Computed values

r2SCAN with HSE06's shift predicts that a-Se-Si-Ag-Sb (24 at.% Si, 15 at.% Ag and 10 at.% Sb, balance Se) (remark: a learned potential made the glass) has a n(1550 nm) of 2.936.
r2SCAN+rVV10 gives amorphous tantalum titanium oxide (Ta0.61Ti0.39O2.305) (remark: a learned potential made the glass) a density ρ of 6.456 g cm⁻³, an elastic modulus of 102 GPa, an average number of nearest neighbors per cation of 5.63, a mean nearest-neighbour bond distance of 1.952 angstrom and a formation energy E_f of -3.11 eV atom⁻¹.
r2SCAN predicts that amorphous tantalum silicon oxide (Ta0.62Si0.38O2.31) (remark: a learned potential made the glass) has a static dielectric constant ε_0 of 11.1.
r2SCAN predicts that a-SiAlON (33.9 at.% Si, 6.5 at.% Al, 23.9 at.% O and 35.8 at.% N) (remark: a learned potential made the glass) has a static dielectric constant ε_0 of 7.88.
r2SCAN+rVV10 predicts that a-Si-S-As (36 at.% S and 22 at.% As, balance Si) (remark: a learned potential made the glass) has a density ρ of 2.619 g cm⁻³, an elastic modulus of 35.5 GPa, an average coordination number of 3.06, a mean nearest-neighbour bond distance of 2.280 angstrom and a formation energy E_f of -0.275 eV atom⁻¹.
HSE06 predicts that amorphous silicon tantalum titanium oxide (Si0.63Ta0.3Ti0.07O2.15) (remark: a learned potential made the glass) has a computed electronic gap counting tail states of 5.39 eV.
r2SCAN with HSE06's shift predicts that a-Se-Ge-Te (34 at.% Ge and 21 at.% Te, balance Se) (remark: a learned potential made the glass; this method failed a lab check: Tauc gap, between like materials) has a computed E_g (Tauc) of 1.03 eV.
r2SCAN with HSE06's shift gives a-HfLaON (26.4 at.% Hf, 12.4 at.% La, 40.3 at.% O and 20.8 at.% N) (remark: a learned potential made the glass) a computed E_g (Tauc) of 3.65 eV and a n(633 nm) of 2.307.
r2SCAN predicts that Co-Nb-Sc amorphous alloy (18 at.% Nb and 14 at.% Sc, balance Co) (remark: a learned potential made the glass) has a density ρ of 7.726 g cm⁻³, an average coordination number of 12.4, a mean nearest-neighbour bond distance of 2.684 angstrom and a formation energy E_f of 0.0104 eV atom⁻¹.
r2SCAN+rVV10 predicts that a-BSiON (23.2 at.% B, 15.5 at.% Si, 52.1 at.% O and 9.2 at.% N) (remark: a learned potential made the glass) has a density ρ of 2.067 g cm⁻³, an elastic modulus of 45.1 GPa, an average number of nearest neighbors per cation of 3.36, a mean nearest-neighbour bond distance of 1.507 angstrom and a formation energy E_f of -2.39 eV atom⁻¹.
r2SCAN gives amorphous indium tin tungsten oxide (In0.56Sn0.24W0.2O1.92) (remark: a learned potential made the glass) a static dielectric constant ε_0 of 18.6.
r2SCAN gives amorphous Al50Ta32Hf18 oxide (remark: a learned potential made the glass) a static dielectric constant ε_0 of 13.4.
r2SCAN gives a-In-Ga-Al-O (cation ratio In:Ga:Al = 54:25:21) (remark: a learned potential made the glass) a static dielectric constant ε_0 of 13.4.
r2SCAN predicts that a-Hf-Ti-O (cation ratio Hf:Ti = 72:28) (remark: a learned potential made the glass) has a static dielectric constant ε_0 of 21.2.
r2SCAN+rVV10 predicts that amorphous As11Ge6Se83 (remark: a learned potential made the glass) has a density ρ of 4.256 g cm⁻³, an elastic modulus of 12.6 GPa, an average coordination number of 2.23, a mean nearest-neighbour bond distance of 2.383 angstrom and a formation energy E_f of 0.00651 eV atom⁻¹.
r2SCAN predicts that amorphous Sn80Si10Zn10 oxide (remark: a learned potential made the glass) has a static dielectric constant ε_0 of 14.3.
r2SCAN predicts that amorphous niobium gallium titanium oxide (Nb0.78Ga0.15Ti0.07O2.315) (remark: a learned potential made the glass) has a static dielectric constant ε_0 of 21.7.
r2SCAN+rVV10 predicts that amorphous hafnium barium oxide (Hf0.93Ba0.07O1.93) (remark: a learned potential made the glass) has a density ρ of 9.220 g cm⁻³, an elastic modulus of 147 GPa, an average number of nearest neighbors per cation of 6.67, a mean nearest-neighbour bond distance of 2.188 angstrom and a formation energy E_f of -3.72 eV atom⁻¹.
r2SCAN+rVV10 predicts that a-IGTO (In:Sn:Ga = 47:39:14) (remark: a learned potential made the glass) has a density ρ of 6.582 g cm⁻³, an elastic modulus of 116 GPa, an average number of nearest neighbors per cation of 5.62, a mean nearest-neighbour bond distance of 2.092 angstrom and a formation energy E_f of -1.80 eV atom⁻¹.
r2SCAN gives amorphous Ti59Ta36Hf5 oxide (remark: a learned potential made the glass) a static dielectric constant ε_0 of 25.8.
r2SCAN+rVV10 gives a-ZrLaSiBaON (18.8 at.% Zr, 8.6 at.% La, 6.9 at.% Si, 6.5 at.% Ba, 36.1 at.% O and 23.1 at.% N) (remark: a learned potential made the glass) a density ρ of 5.255 g cm⁻³, an elastic modulus of 91.5 GPa, an average number of nearest neighbors per cation of 5.77, a mean nearest-neighbour bond distance of 2.324 angstrom and a formation energy E_f of -2.70 eV atom⁻¹.
r2SCAN+rVV10 predicts that amorphous Si57B30Ca13 oxide (remark: a learned potential made the glass) has a density ρ of 2.264 g cm⁻³, an elastic modulus of 50.9 GPa, an average number of nearest neighbors per cation of 4.01, a mean nearest-neighbour bond distance of 1.719 angstrom and a formation energy E_f of -2.89 eV atom⁻¹.
r2SCAN predicts that a-HfON (38.1 at.% Hf, 33.4 at.% O and 28.5 at.% N) (remark: a learned potential made the glass) has a static dielectric constant ε_0 of 23.1.
r2SCAN+rVV10 gives a-Si:H (34 at.% H, mass density 2.067 g cm⁻³) (remark: a learned potential made the glass) an elastic modulus of 77.4 GPa, an average coordination number of 4.00, a mean nearest-neighbour bond distance of 2.331 angstrom, a formation energy E_f of 0.204 eV atom⁻¹ and a P of 3.0 GPa.